Calculated properties

Task: estimate the PBEsol result for Sc2Ru3In(100) [Cmmm] (8.8 Å film).
Answer: near-Fermi-level density of states (DOS, window half-width ≈ 0.2 eV) 1.113 states/eV per atom

Task: estimate the vdW-DF-cx result for Al substituting for Sn (9-fold site) in Ca2NiSn2 [C2/m] (1 in 12).
Answer: near-Fermi-level density of states (DOS, window half-width ≈ 0.4 eV) 0.576 states/eV per atom

Q: What does rVV10 give for a sheet of Sn2PtS6 [C2/m] (1 layer)?
A: The ionization energy is 6.5 eV.

Q: What does r2SCAN give for the (110) surface of MgHgSe2 [I-42d] (6.4 Å film)?
A: The ionization energy is 5.9 eV.

Task: estimate the r²SCAN+rVV10 result for vanadium at the bismuth position in rhombohedral bismuth selenide (1 in 14).
Answer: substitution energy E_sub -0.7 eV

Q: What does r2SCAN give for Nb substituting for Zr (site 2 of 3) in Zr3W3Al2C4 [P3m1] (1 in 12)?
A: The substitution energy E_sub is 0.4 eV.

Task: estimate the SCAN result for KO3I(100) [P2_1/m] (8.3 Å film).
Answer: ionization energy 6.6 eV

Task: estimate the PBEsol result for IrNi3 [P4/mmm].
Answer: atomic volume 11 A^3/atom

Q: What does r2SCAN give for a neutral Sn-on-Sc antisite in ScNiSn [P-62m] (27-atom cell)?
A: The avg. 1NN radial relaxation around the defect (+ outward, − inward) is 0.005 Å and the largest displacement magnitude among host-lattice atoms is 0.179 Å.

Q: What does PBEsol give for bismuth at the selenium position (Bi_Se) (site 2 of 4) in a sheet of WMo2Se4Te2 (1 in 12)?
A: The net spin magnetization integrated over the cell is 1 μB and the largest on-site spin moment is 0.197 μB.

Task: estimate the HSE06 result for sulfur at the tin position (S_Sn) in inverse perovskite Ca3SnO (1 in 7).
Answer: theoretical widest gap in the density of states around EF 0.554 eV and theoretical highest occupied to lowest unoccupied eigenvalue gap 0.000 eV

Q: What does r²SCAN+SOC give for a neutral H interstitial in Sc5Sn2Sb [I4/mcm] (32-atom cell, from the pure elements) (remark: doubtful: it includes the strain energy of another functional's geometry)?
A: The formation energy is -1.1 eV.

Q: What does PBEsol give for ruthenium at the yttrium position (Ru_Y) in Y2C3N6 [C2/m] (1 in 6)?
A: The net spin magnetization integrated over the cell is 1 μB and the largest on-site spin moment is 0.595 μB.

Q: What does HSE06 give for La2Rh2Bi(100) [P4/mbm] (11.5 Å film)?
A: The theoretical band-gap energy is 0.0 eV.

Q: What does PBEsol give for a neutral Pt vacancy in SrPt2O6 [P-31m] (27-atom cell)?
A: The near-Fermi-level density of states (DOS, window half-width ≈ 0.4 eV) is 0.845 states/eV per atom.

Q: What does PBEsol+DMFT give for Fe3ZnSb8 [P2/m]?
A: The max. long-lived d moment (PM state) is 0.650 μB and the largest instantaneous d-electron local moment is 1.757 μB.

Q: What does PBEsol give for InGa2B2Sb5(11-20) [R3m] (8.2 Å film)?
A: The EA is 4.4 eV.

Q: What does PBEsol give for Sc3Hf3MnSe2 [P-62m]?
A: The near-Fermi-level density of states (DOS, window half-width ≈ 0.4 eV) is 0.960 states/eV per atom.

Task: estimate the HSE06 result for LaPtGe3 [I4mm].
Answer: near-Fermi-level density of states (DOS, window half-width ≈ 0.4 eV) 0.226 states/eV per atom

Task: estimate the PET-MAD-S 1.6 (machine-learned potential) result for BaSrMgS2Br2 [Cmcm].
Answer: atomic volume 28 A^3/atom

Q: What does r2SCAN give for the (001) surface of CsVS2 [C2/c] (10.3 Å film)?
A: The total magnetic moment per atom is 0.4 Bohr magnetons per atom.

Q: What does HSE06 give for LaLu3O6 [Cm]?
A: The elastic-constant Debye temperature TD is 339.6 K.

Task: estimate the vdW-DF-cx result for TaW7 [P-4m2].
Answer: near-Fermi-level density of states (DOS, window half-width ≈ 0.4 eV) 0.509 states/eV per atom

Q: What does PBEsol give for indium at the silicon position (In_Si) (next to 1 Ge, 4 Si and 5 W) in W3GeSi5 [Fmm2] (1 in 15)?
A: The substitution energy E_sub is 2.3 eV.

Q: What does r2SCAN give for PdAsS [P2_13]?
A: The near-Fermi-level density of states (DOS, window half-width ≈ 0.4 eV) is 0.426 states/eV per atom.

Q: What does r2SCAN give for Ta2WGe3Si3(001) [C2] (6.6 Å film)?
A: The vacuum work function is 4.2 eV.

Task: estimate the HSE06 result for iridium at the silicon position (Ir_Si) in nickel orthosilicate (Ni2SiO4) [Fd-3m] (1 in 4).
Answer: substitution energy E_sub 9.3 eV

Task: estimate the r²SCAN+SOC result for a neutral native carbon interstitial (C_i) in HfTa5C6 [C2/m] (36-atom cell, from the pure elements) (remark: doubtful: it includes the strain energy of another functional's geometry).
Answer: formation energy 5.2 eV

Q: What does SCAN+rVV10 give for RbGaF3 [P-1]?
A: The theoretical band-gap energy is 5.3 eV.

Task: estimate the r2SCAN result for Ca2La2Ag8Si7Ge [Imma] (far pair).
Answer: minimum distance between the two germanium atoms 4.875 Å

Q: What does TM give for the (10-10) surface of Mg5Cu [P-62m] (13.8 Å film) (remark: doubtful)?
A: The near-Fermi-level density of states (DOS, window half-width ≈ 0.2 eV) is 0.425 states/eV per atom.

Task: estimate the r²SCAN+rVV10 result for Cs2RuO2Cl4 [I4/mmm].
Answer: atomic volume 28 A^3/atom